Calculated properties

Formula; Space group; Case; Functional; Remark; Result
amorphous In-Ga-Zn-O (In:Ga:Zn = 1:1:2); -; "Zn atom (bonded to 4 O; 3.30 Å from the defect) at an O vacancy holding two H (charge 0; as two H on metals; the missing O was bonded to 1 Ga and 2 Zn; nearest metals Ga at 1.9 Å, Zn at 1.9 Å, Zn at 2.1 Å, Zn at 3.1 Å and Ga at 3.3 Å)"; HSE06 on r2SCAN geometries; "such values missed their lab check; a learned potential made the glass; the sign means little, as η is near 1"; quadrupole coupling C_Q of ⁶⁷Zn 12.5 MHz
the gas-phase dissociative ionization e⁻ + Cr(CO)5(OH2) → Cr(CO)4(OH2)⁺ + CO + 2 e⁻; -; -; ωB97M-V//ωB97X-D3(BJ); "not checked against measurements; far from the other functionals; the double hybrid and the other functionals disagree; a ground state's spin is unsure"; thermochemical threshold energy at 0 K 7.77 eV
amorphous SiO2 with a surface OH density of 4.1 nm⁻²; -; "reaction (O)2SiH(NMe2)* + H2O → (O)2SiH(OH)* + HNMe2 (co-reactant's ligand exchange; following O-H* + SiH(NMe2)3 → O-SiH(NMe2)2* + HNMe2 and then O-H* + O-SiH(NMe2)2* → (O)2SiH(NMe2)* + HNMe2; the grafted Si is bonded to two O of the surface), 1.45 nm² cell"; HSE06-D3(BJ)//r2SCAN+rVV10; one patch of a glass that a learned potential made; "calculated gap of the thin slab with its surface states (before the step) 5.21 eV; highest occupied level of the slab (before the step, relative to vacuum) -6.59 eV; lowest unoccupied level of the slab (before the step, relative to vacuum) -1.38 eV; calculated gap of the thin slab with its surface states (at the transition state) 6.49 eV; calculated gap of the thin slab with its surface states (after the step, with any gaseous product gone) 7.45 eV; highest occupied level of the slab (after the step, with any gaseous product gone, relative to vacuum) -9.33 eV"
hydrogen interstitial near the heterointerface of an amorphous Y2O3 film on amorphous SiO2; -; 3.7 Å into the amorphous Y2O3 from interface 1, bonded to 1 O at charge +1, bonded to 3 Y at charge -1; DFT-r2SCAN; "one site in one model; includes a wider rearrangement of the stack; its depth differs with its charge; the same calculation in HSE06 missed its lab check"; transition level above valence band of amorphous Y2O3 (+1/-1) 2.23 eV
Cl at an interstitial site in amorphous In-Ga-Zn oxide (In:Ga:Zn = 4:2:3 at. ratio); -; at a site where it rests at charge -1 as a chloride ion, with Cl bonded to Zn at 2.62 Å, In at 2.71 Å, Zn at 2.78 Å, In at 2.82 Å, In at 2.82 Å, Fermi level at the conduction band minimum, against ½Cl2; DD-PBE0; "a learned potential made the glass; not checked against measurements; one site in one model; includes a lasting rearrangement of the glass"; formation energy (charge -1) -1.79 eV
interfacial Cu at coincident W(001)/TiN(001); -; one solute atom per 0.80 nm², matched at 8:9 surface cells, rotated by 45°, TiN strained by -0.2% and -0.2%; DFT-PBEsol; "the same calculation in r2SCAN missed its lab check; an idealized interface, with no sites tried inside the TiN"; Rice-Wang change in the work of separation per solute atom (negative if embrittling) (solute on the TiN fracture surface) 3.20 eV
monoclinic ZrO2(-111), hydroxylated with 2.3 nm⁻² terminal OH, 2.3 nm⁻² bridging OH and 2.3 nm⁻² H2O; -; reaction O-H* + MgCp2 → O-Mg(C5H5)* + CpH (first ligand exchange), 1.33 nm² cell; RPBE//r2SCAN+rVV10; "r2SCAN+rVV10 missed its lab check on barriers; a higher saddle may lie on the way"; "transition-state energy (relative to the separated reactants) 0.82 eV; reverse barrier (from the adsorbed products) 1.12 eV"
zinc-blende GaP; F-43m; interstitial P, net spin 0 μB at charge +1 and 1 μB at charge 0, in a metastable form at charge 0; HISS; "other motions may carry the capture; the carrier changes its orbital on the way; such barriers missed their lab check, and real ones can be far lower"; Marcus capture barrier (electron capture at charge +1) 0.02 eV
dissociation of adsorbed C2H4 into adsorbed CH2CH and H on the Al/Ru-terminated RuAl(110) surface; -; -; harmonic transition-state theory on r2SCAN+rVV10//rev-vdW-DF2; "the same calculation in rev-vdW-DF2 missed its lab check on barriers; the slab's lower magnetic state isn't used"; "log10 of the forward rate constant in s⁻¹ (200 °C) 11.3; log10 of the forward rate constant in s⁻¹ (300 °C) 11.6; log10 of the forward rate constant in s⁻¹ (400 °C) 11.8; log10 of the backward rate constant in s⁻¹ (300 °C, per site at unit coverages) 8.2; log10 of the reaction probability per collision from the gas (300 °C) 0.0"
the aqueous oxidation of the Si-P bond of SiH2(OH)-PH2 (a cluster model of phosphorus-doped silicon) by ClO⁻; -; 3 further explicit waters, etchant at 1 mol/L, multistep oxidation; ωB97M-V/C-PCM//B3LYP-D4; "this method missed its lab check; only the oxidant's O transfer was searched, and its Cl transfer may be much faster"; "Gibbs energy barrier at 25 °C (largest rise from the reactants or any minimum reached first) 41.9 kJ/mol; log10 of the Eyring rate per bond in s⁻¹ (25 °C, 1 mol/L of etchant) 5.4"
O vacancy that has trapped two H in amorphous In–Ga–Zn oxide of composition In:Ga:Zn = 2:1:1; -; mean over sites; HSE06 + transition-state theory with r2SCAN prefactors; "a learned potential made the glass; not checked against measurements; a larger cell would probably lower r2SCAN's barrier at some sites"; log10 of the lowest-barrier hop's rate per second (charge 0, from two H on metals to H2, at 250 °C) 0.6
monoclinic hafnium oxide; -; Li_i-Y_Hf associate, charge 0, atom: O with 1 Li at 1.97 Å, 3 Hf at 2.17 to 2.27 Å and 1 Y at 2.38 Å, 2.0 Å from the defect; DFT-r2SCAN; -; "Bader charge of O (ground state) -1.40 e; change in the Bader charge of O (from the perfect crystal) -0.05 e"
bare AlN(10-10) surface; -; ordered monolayer of the carboxylic acid C3H6O2 (R-COOH → RCOO* + H*, R = ethyl, H* on a surface anion), 2.59 molecules per nm², 2 per cell; r2SCAN+rVV10 on rev-vdW-DF2 geometries; not checked against measurements; reaction energy per molecule (from the uncoated surface and the gas, negative if favourable) -4.95 eV
W/o-Hf0.5Zr0.5O2/W stack in short circuit ((001)-oriented Pca2_1 film, (110)-oriented metal); -; 8 cation planes thick, ordered alloy, bcc W strained to fit the film, single domain, polarization counted from cubic fluorite, with Ga in place of all the outermost cations and 1/2 O removed for each outermost cation at its top interface; LDA on r2SCAN+rVV10 geometries; "not checked against measurements; an interface reacted; such voltages were far off in lab checks, mostly with the wrong sign"; built-in voltage (top electron barrier minus bottom, at zero displacement field) 0.60 V
bare m-WO3(001) surface; -; ordered monolayer of the carboxylic acid C12H25NO2 (R-COOH → RCOO* + H*, R = 11-aminoundecyl, H* on a surface anion), 1.84 molecules per nm², 1 per cell; BEEF-vdW on rev-vdW-DF2 geometries; "not checked against measurements; protons moved, so the layer isn't quite the equation's product"; reaction energy per molecule (from the uncoated surface and the gas, negative if favourable) -1.58 eV
wurtzite GaN with Sr on 8.33% of the cation sites and Sn on 8.33% of the cation sites; -; stress-free, one quasi-random Ga40Sr4Sn4N48 cell; DFT-HSE06; the same calculation in r2SCAN+rVV10 missed its lab check; "optical permittivity perpendicular to c 5.39; optical permittivity along c 5.53"
Mo-decorated Σ9 (114)[1-10] symmetric tilt grain boundary in fcc Rh; -; substituting for Rh, 0.82 solute atoms per nm²; DFT-r2SCAN; -; "shortest Mo-Rh distance 2.54 Å; Bader charge of the Mo solute 1.08 e; expansion normal to the boundary, relative to the clean one 0.01 Å"
niobium phosphide; I41md; freestanding 1.09 nm thick membrane with (112) surface orientation, made, 10 atomic layers, unlike faces with the top one Nb-terminated, with 3.4 O atoms/nm² adsorbed in an ordered layer on the top face, 300 K, current along [1-10]; PBEsol on rescaled r2SCAN geometries; not checked against measurements; "ballistic conductance per width (Fermi level shifted by -0.2 eV) 1.65 G₀/nm; ballistic conductance per width (Fermi level shifted by -0.1 eV) 1.81 G₀/nm; ballistic conductance per width (Fermi level shifted by +0.1 eV) 2.22 G₀/nm; ballistic conductance per width (Fermi level shifted by +0.2 eV) 3.30 G₀/nm"
chlorine-passivated germanium (001) surface with 2×1 periodicity; -; "reaction GeH4(g) + Cl* → GeH3* + HCl(g) (exchange with a surface group; the two bonds swap partners) at a surface Sn atom next to Ge, 2.56 nm² cell"; ωB97M-V//r2SCAN+rVV10 with a CCSD(T) cluster correction; not checked against measurements; "adsorption energy before reaction (negative if bound) -0.22 eV; reaction energy (from the separated reactants to the separated products) -0.09 eV; reaction energy (from the separated reactants to the adsorbed products, before desorption) -0.20 eV; desorption energy of the gaseous product 0.11 eV"
anion dissociation (ScCl2(NiPr2)⁻ → ScCl(NiPr2) + Cl⁻, gas phase); -; -; ωB97M-V//ωB97X-D3(BJ); not checked against measurements; dissociation energy at 0 K 2.79 eV
initially bare Au(111), after adsorbing 4.6 O per nm²; -; 0.87 nm² cell; r2SCAN+rVV10; a rebuilt layer, which a real surface needn't reach; "mean Bader charge (added O bonded to 3 Au) -0.79 e; mean O-Au bond length (added O bonded to 3 Au) 2.081 Å"
beta-gallium oxide; -; Bi_Ga defect, octahedral Ga site, neutral, 1e20 defects/cm³; HSE06 (partly with r2SCAN force constants) + T-matrix and Boltzmann transport; "the same calculation in r2SCAN missed its lab check; the longest shear waves are probably too slow"; mean phonon-defect scattering rate (1 THz) 2.3 ns⁻¹
Pbcn HfO2 doped with La at a cation-site fraction of 6.25%, with O-site vacancy fractions of 1.56% compensating and 1.56% uncompensated; -; stress-free, one quasi-random Hf30La2O62 cell; r2SCAN+rVV10; -; volume per cation site 36.67 Å³
gallium arsenide; F-43m; Cd substituting for Ga at the Ga core of a 30° Shockley partial, Burgers vector 1/6⟨112⟩, line along ⟨110⟩, glide plane (111), core structure: glide set, with its core atoms paired along the line, one defect per 16.0 Å of line; DFT-r2SCAN; "this method missed its lab check in Si; includes the potential of a charged line, which depends on the cell"; "binding energy to the dislocation (positive if they attract, Fermi level 0.18 eV above the valence band) 0.89 eV; binding energy to the dislocation (positive if they attract, Fermi level 0.88 eV above the valence band) 0.22 eV"